Simulation summary

the gas-phase dissociative ionization e⁻ + SiH(OMe)2 → SiH(OMe) + OCH3⁺ (rearranged) + 2 e⁻ was studied in ωB97M-V//ωB97X-D3(BJ) (remark: not checked against measurements), where its thermochemical reaction threshold ΔE(0 K) equals 10.31 eV.

the gas-phase dissociative ionization e⁻ + SiHCl2I → SiHCl2⁺ + I + 2 e⁻ was studied in ωB97M-V//ωB97X-D3(BJ) (remark: not checked against measurements), where its thermochemical reaction threshold ΔE(0 K) equals 10.80 eV.

Within CCSD(T)//ωB97X-D3(BJ), the gas-phase dissociative ionization e⁻ + CF2=C=CF2 → C3F3 + F⁺ + 2 e⁻ (parent molecule: tetrafluoroallene) is found to have a thermochemical reaction threshold ΔE(0 K) of 22.38 eV.

the gas-phase electron-impact dissociative ionization MoO<sub>2</sub>(NH<sub>2</sub>) + e⁻ → O⁺ + MoO(NH<sub>2</sub>) + 2e⁻ was studied in B2GP-PLYP-D3(BJ)//ωB97X-D3(BJ) (remark: not checked against measurements), where its thermochemical reaction threshold ΔE(0 K) equals 20.45 eV.

electron-impact dissociative attachment of GeH(OH) gas forming Ge(OH) and H⁻ was studied in ωB97M-V//ωB97X-D3(BJ) (remark: not checked against measurements), where its thermochemical reaction threshold ΔE(0 K) equals 2.08 eV.

the gas-phase ion-pair formation e⁻ + ScCl2(NHMe) → ScCl(NHMe)⁺ + Cl⁻ + e⁻ was studied in ωB97M-V//ωB97X-D3(BJ) (remark: not checked against measurements), where its thermochemical reaction threshold ΔE(0 K) equals 7.96 eV.

Within PBE0-D3(BJ)//ωB97X-D3(BJ), the gas-phase dissociative ionization e⁻ + HfH(vinyl)3 → Hf(vinyl)3⁺ + H + 2 e⁻ (remark: not checked against measurements) is found to have a thermochemical reaction threshold ΔE(0 K) of 8.88 eV.

the gas-phase dissociative electron attachment e⁻ + MgCp(NCO) → Mg(NCO)⁻ + Cp was studied in PBE0-D3(BJ)//ωB97X-D3(BJ) (remark: not checked against measurements), where its thermochemical reaction threshold ΔE(0 K) equals 1.91 eV.

Within B2GP-PLYP-D3(BJ)//ωB97X-D3(BJ), the dissociative attachment of a free electron to MoOF<sub>3</sub> (gas phase, products MoF<sub>3</sub>⁻ and O) (remark: not checked against measurements; a ground state's spin is unsure) is found to have a thermochemical reaction threshold ΔE(0 K) of 4.97 eV.

Within ωB97M-V//ωB97X-D3(BJ), the dissociative attachment of a free electron to RuH<sub>2</sub>(CO)<sub>4</sub> (gas phase, products RuH(CO)<sub>4</sub>⁻ and H) (remark: not checked against measurements; far from the other functionals) is found to have a thermochemical reaction threshold ΔE(0 K) of 0.72 eV.

Within ωB97M-V//ωB97X-D3(BJ), the dissociative attachment of a free electron to TaF<sub>2</sub>Cl<sub>3</sub> (gas phase, products TaF<sub>2</sub>Cl<sub>2</sub>⁻ and Cl) (remark: not checked against measurements) is found to have a thermochemical reaction threshold ΔE(0 K) of 1.91 eV.

Within B2GP-PLYP-D3(BJ)//ωB97X-D3(BJ), the dissociative attachment of a free electron to SiHBr (gas phase, products SiH⁻ and Br) (remark: not checked against measurements) is found to have a thermochemical reaction threshold ΔE(0 K) of 2.55 eV.

Within CCSD(T)//ωB97X-D3(BJ), the gas-phase ion-pair formation e⁻ + SiFBr2I → SiFBrI⁺ + Br⁻ + e⁻ (remark: not checked against measurements) is found to have a thermochemical reaction threshold ΔE(0 K) of 8.27 eV.

Within ωB97M-V//ωB97X-D3(BJ), the gas-phase dissociative electron attachment e⁻ + Ti(OEt)4 → Ti(OEt)3⁻ + OEt (remark: not checked against measurements; a structure keeps a stray imaginary mode) is found to have a thermochemical reaction threshold ΔE(0 K) of 3.73 eV.

the formation of the InCl<sub>2</sub>(AsH<sub>3</sub>)⁺/Cl⁻ ion pair in electron collisions with free InCl<sub>3</sub>(AsH<sub>3</sub>) molecules was studied in r2SCAN-D4//ωB97X-D3(BJ) (remark: not checked against measurements), where its thermochemical reaction threshold ΔE(0 K) equals 7.37 eV.

Within ωB97M-V//ωB97X-D3(BJ), the gas-phase electron-impact dissociative ionization ZrCl(NH<sub>2</sub>)<sub>2</sub> + e⁻ → Cl⁺ + Zr(NH<sub>2</sub>)<sub>2</sub> + 2e⁻ (remark: not checked against measurements; a ground state's spin is unsure; spin-contaminated) is found to have a thermochemical reaction threshold ΔE(0 K) of 18.46 eV.